LDA gives a nanosheet of BiSbS3 (space group #160) (1-layer slab) (remark: doubtful) an electron affinity of 5.51 eV.